Computed values

crystal  system  theory  remark  result
Si(CH3)3(N(C(CH3)(NCH3))(CH3)) adsorbed on Cu(111)  -  r2SCAN+rVV10//rev-vdW-DF2  the same calculation in rev-vdW-DF2 missed its lab check  adsorption energy E<sub>ads</sub> (negative = bound) -1.27 eV; ΔE<sub>f</sub> [CH<sub>4</sub>(g)/NH<sub>3</sub>(g)/SiH<sub>4</sub>(g)/H<sub>2</sub>(g) reference] 4.31 eV
SiCl<sub>4</sub> at the mono-H-terminated Si(110) surface, one H per topmost Si  molecular adsorbate, areal density 0.80 nm⁻²  rev-vdW-DF2//r2SCAN+rVV10  not checked against measurements  adsorption energy (negative if bound) -0.30 eV
Ni(tmeda)Cl2 adsorbed on Ni-terminated δ-Ni2Si(100) (axes b < a < c)  tmeda: tetramethylethylenediamine  optB88-vdW//rev-vdW-DF2  the same calculation in rev-vdW-DF2 missed its lab check  adsorption energy E<sub>ads</sub> (negative = bound) -2.69 eV; reaction energy of formation from solid nickel and the gases CH<sub>4</sub>, NH<sub>3</sub>, HCl and H<sub>2</sub> 2.18 eV
AlMe3 adsorbed on α-cristobalite SiO2(101) with 4.9 F per nm²  molecular adsorbate, areal density 0.61 nm⁻²  r2SCAN+rVV10  not checked against measurements; counts from the monomer, though the vapour can be largely dimers  adsorption energy (negative if bound) -0.53 eV
NH<sub>3</sub> adsorbed on Mo(321) with an F precoverage of 7.2 nm⁻²  periodic surface cell of 1.11 square nanometres  optB88-vdW//rev-vdW-DF2  the same calculation in rev-vdW-DF2 missed its lab check on clean surfaces  adsorption energy E<sub>ads</sub> (negative = bound) -1.38 eV; adsorption energy relative to that on the clean surface (positive = destabilized) -0.19 eV
benzene adsorbed on amorphous Si2N2O with 1.7 NH2, 3.4 OH and 3.4 NH per nm²  coverage 0.85 per nm², intact  RPBE-D3//r2SCAN+rVV10  not checked against measurements; one small patch, and a learned potential made the glass; the surface is metastable, as it has a lower form  adsorption energy (negative if bound) -0.52 eV
Ta(NMe2)5 adsorbed on chlorinated rutile TiO2(110), with 2.6 terminal Cl and 2.6 bridging Cl per nm²  molecular adsorbate, areal density 0.87 nm⁻²  RPBE-D3//r2SCAN+rVV10  not checked against measurements; the gap nearly closes, so it's sensitive to the cell and method; depends on the slab's thickness  adsorption energy (negative if bound) -1.28 eV
HfCl<sub>4</sub> on a-HfO<sub>2</sub> with 6.7 F per nm²  molecular adsorbate, areal density 0.84 nm⁻²  ωB97M-V//r2SCAN+rVV10  not checked against measurements; one small patch, and a learned potential made the glass; the surface is metastable, as it has a lower form; a bond of the surface opens  adsorption energy (negative if bound) -2.07 eV
surface-bound SiI<sub>4</sub> on (10-11)-oriented hexagonal MoSi<sub>2</sub> with silicon termination  -  r2SCAN+rVV10//rev-vdW-DF2  the same calculation in rev-vdW-DF2 missed its lab check  adsorption energy E<sub>ads</sub> (negative = bound) -0.74 eV; formation energy (gas-phase references: HI, SiH<sub>4</sub>, H<sub>2</sub>) -3.50 eV
CF<sub>4</sub>/Ir(111)  -  r2SCAN+rVV10//rev-vdW-DF2  the same calculation in rev-vdW-DF2 missed its lab check  adsorption energy E<sub>ads</sub> (negative = bound) -0.25 eV; formation energy (gas-phase references: HF, CH<sub>4</sub>, H<sub>2</sub>) 2.28 eV
Si-terminated C49-TiSi<sub>2</sub>(021) slab (cell edges a < c < b) with adsorbed CH<sub>3</sub>OH  -  optB88-vdW//rev-vdW-DF2  the same calculation in rev-vdW-DF2 missed its lab check  adsorption energy E<sub>ads</sub> (negative = bound) -0.52 eV; formation energy (gas-phase references: CH<sub>4</sub>, H<sub>2</sub>O, H<sub>2</sub>) 0.63 eV
EtOH adsorbed on amorphous Si3N4 with 4.3 NH2 and 4.3 NH per nm²  molecular adsorbate, areal density 0.86 nm⁻²  CCSD(T)-corrected RPA+rSE//r2SCAN+rVV10  not checked against measurements; one small patch, and a learned potential made the glass; the surface is metastable, as it has a lower form  adsorption energy (negative if bound) -0.73 eV
HfCl<sub>4</sub> on a Si<sub>0.5</sub>Ge<sub>0.5</sub>(100) slab with Si-bound OH and Ge-bound H on each dimer, on alternating sides of the row  molecular adsorbate, areal density 0.82 nm⁻²  HSE06-D3//r2SCAN+rVV10  not checked against measurements; one random arrangement of the alloy  adsorption energy (negative if bound) -1.36 eV
H<sub>2</sub>O on the silicon-terminated PtSi(011) surface, Miller index referred to axes b < a < c  -  r2SCAN+rVV10//rev-vdW-DF2  the same calculation in rev-vdW-DF2 missed its lab check  adsorption energy E<sub>ads</sub> (negative = bound) -0.71 eV
CH<sub>3</sub>OH adsorbed on Rh(111) with an Cl precoverage of 6.0 nm⁻²  periodic surface cell of 1.01 square nanometres  r2SCAN+rVV10//rev-vdW-DF2  the same calculation in rev-vdW-DF2 missed its lab check on clean surfaces; the slab's lower magnetic state isn't used  adsorption energy E<sub>ads</sub> (negative = bound) -0.95 eV; adsorption energy relative to that on the clean surface (positive = destabilized) -0.13 eV
AlCl3 on TiN(111) covered by a full layer of O at the positions the next N atoms would take  coverage 1.08 per nm², intact  RPA@PBEsol//r2SCAN+rVV10  not checked against measurements; an idealized termination; counts from the monomer, though the vapour can be largely dimers; a bond of the surface opens  adsorption energy (negative if bound) -1.32 eV
InMe3 adsorbed on a free monolayer of WSe2  molecular adsorbate, areal density 0.66 nm⁻²  r2SCAN+rVV10  not checked against measurements  adsorption energy (negative if bound) -0.57 eV
atomic H adsorbed on AlN(0001), with OH on three in four of the top Al atoms and H<sub>2</sub>O on the rest  1.00 adsorbates per nm²  r2SCAN+rVV10  not checked against measurements; the program warned about an electronic state; a self-trapped state could be lower; the gap nearly closes, so it's sensitive to the cell and method; the slab has an unscreened polarization field; the surface is metastable, as it has a lower form; a bond of the surface opens  adsorption energy (negative if bound) -0.52 eV; adsorption energy with respect to 1/2 H<sub>2</sub>(g) 1.81 eV
1,3-dimethylimidazol-2-ylidene adsorbed on hydroxylated α-Al2O3(0001), with 15.3 bridging OH per nm²  molecular adsorbate, areal density 0.73 nm⁻²  rev-vdW-DF2//r2SCAN+rVV10  not checked against measurements  adsorption energy (negative if bound) -0.86 eV
tricarbonyl(2,3-dimethylbutadiene)ruthenium adsorbed on bare W(110)  molecular adsorbate, areal density 0.88 nm⁻²  r2SCAN+rVV10  this method missed its lab check; at best metastable, as a reacted form is lower in r2SCAN+rVV10  adsorption energy (negative if bound) -5.74 eV
cyclo-[CH(CH<sub>2</sub>CH<sub>3</sub>)CH<sub>2</sub>CH<sub>2</sub>CH<sub>2</sub>CH<sub>2</sub>] on Si-terminated NiSi<sub>2</sub>(111)  -  optB88-vdW//rev-vdW-DF2  the same calculation in rev-vdW-DF2 missed its lab check  adsorption energy E<sub>ads</sub> (negative = bound) -0.67 eV; formation energy w.r.t. CH<sub>4</sub>(g) + H<sub>2</sub>(g) 3.98 eV
Al(C<sub>2</sub>H<sub>5</sub>)F<sub>2</sub>/IrAl(110) with mixed Al/Ir termination  -  optB88-vdW//rev-vdW-DF2  the same calculation in rev-vdW-DF2 missed its lab check  adsorption energy E<sub>ads</sub> (negative = bound) -2.24 eV; formation energy referenced to solid Al and gas-phase CH<sub>4</sub>, HF and H<sub>2</sub> -3.79 eV
tricarbonyl(2,3-dimethylbutadiene)ruthenium adsorbed on 4H-SiC(0001), with one OH on each top Si atom  coverage 1.02 per nm², intact  ωB97M-V//r2SCAN+rVV10  not checked against measurements; an idealized termination  adsorption energy (negative if bound) -0.67 eV
InMe3 adsorbed on a free sheet of graphene  molecular adsorbate, areal density 0.77 nm⁻²  RPBE-D3//r2SCAN+rVV10  not checked against measurements  adsorption energy (negative if bound) -0.52 eV
H<sub>2</sub> adsorbed on the N-precovered (13.8 nm⁻²), Al/Sc-terminated Al<sub>3</sub>Sc(111) surface  periodic surface cell of 1.16 square nanometres  rev-vdW-DF2  this method missed its lab check on clean surfaces; the surface itself rearranges; the layer rearranges into a lower form than its reference; the layer is metastable  adsorption energy E<sub>ads</sub> (negative = bound) -0.08 eV
Al(CH3CH(CH2)CH3)F2 adsorbed on Al-terminated RuAl(100)  -  RPBE//rev-vdW-DF2  the same calculation in rev-vdW-DF2 missed its lab check  adsorption energy E<sub>ads</sub> (negative = bound) -1.61 eV; formation energy referenced to solid Al and gas-phase CH<sub>4</sub>, HF and H<sub>2</sub> -1.00 eV
tetragonal WSi<sub>2</sub>(112) slab, Si-terminated, with adsorbed atomic Br  -  RPBE//rev-vdW-DF2  the same calculation in rev-vdW-DF2 missed its lab check  adsorption energy E<sub>ads</sub> (negative = bound) -2.93 eV; formation energy w.r.t. HBr(g) + H<sub>2</sub>(g) -1.33 eV
iPr-dad adsorbed on Co/Si-terminated CoSi(100)  iPr-dad: 1,4-diisopropyl-1,4-diazabutadiene  optB88-vdW//rev-vdW-DF2  the same calculation in rev-vdW-DF2 missed its lab check  adsorption energy E<sub>ads</sub> (negative = bound) -2.74 eV; formation energy (gas-phase references: CH<sub>4</sub>, NH<sub>3</sub>, H<sub>2</sub>) 5.44 eV